LiYW2O8 (lithium yttrium tungstate) (P2/c) by HSE06 => calculated band gap 5.12 eV
Ca6RhAu5 (Immm) by r²SCAN => CIELAB lightness L* 84, CIELAB a* -3, CIELAB yellow-blue coordinate b* 20, CIELAB chroma 20
K2 Mg1 P2 Yb1 (P-4m2) by r²SCAN+rVV10 => electron effective mass mn* (density of states) 0.52 m₀, Nc at 300 K 9.5e+18 cm⁻³, energy separation to the next conduction band 0.00 eV, ΔE(VB1–VB2) 0.00 eV
ordered Mg2Ge0.5Si0.5 (P4/mmm) by r²SCAN shifted to the HSE06 gap => calculated onset energy in excess of the band gap Eg 1.81 eV, threshold energy for direct absorption of 10 per micrometer 2.48 eV, absorption coefficient at 589 nm from direct transitions 0.16 per μm, ideal solar cell efficiency for a 0.5 μm thick absorber with direct absorption only 1.9 %
CsAcNb2O7 (P4/mmm) by HSE06 => calculated minimum vertical gap between the valence and conduction bands 3.34 eV, calculated band gap including spin-orbit coupling 3.03 eV, calculated lowest direct energy gap with spin–orbit effects 3.19 eV
Rb2ScGaBr6 (R-3) by r²SCAN+rVV10 shifted to the HSE06 gap => threshold energy for direct absorption of 1 per micrometer 3.36 eV, calculated onset energy in excess of the band gap Eg 0.01 eV, threshold energy for direct absorption of 10 per micrometer 3.56 eV, absorption coefficient at 589 nm from direct transitions 0.00 per μm, ideal solar cell efficiency for a 0.5 μm thick absorber with direct absorption only 1.9 %
La1 Sc1 Zn2 (P4/mmm) by r²SCAN => net magnetization 0.067 T, spin polarisation P(EF) 3 %
HfTi2Si2 (P4/mbm) by r²SCAN (remark: metallic, and in good metals electrons carry most of the heat) => Pugh's ratio B/G 1.40, longitudinal sound velocity 6.51 km/s, sound velocity vT (shear mode) 3.94 km/s, Debye-averaged speed of sound 4.36 km/s, Debye characteristic temperature 514 K, amorphous limit of the lattice thermal conductivity 1.3 W/m-K
Ti2Rh2Au (P4/mbm) by r²SCAN => DOS at the Fermi level (SOC included) 0.65 per eV per atom
Ag1 Cs1 F2 (Cmcm) by HSE06 => calculated band gap 3.21 eV
Ba3 Nb2 O9 Sr1 (P-3m1) by r²SCAN => single-crystal elastic constant C11 204 GPa, single-crystal elastic constant C12 71.3 GPa, single-crystal elastic constant C13 66.1 GPa, single-crystal elastic constant C33 107 GPa, single-crystal elastic constant C44 60.6 GPa, single-crystal elastic constant C14 -7.2 GPa
RbMgMnCl5 (C2/c) by r²SCAN+U+rVV10 => magnetic moment 0.00 μ_B/atom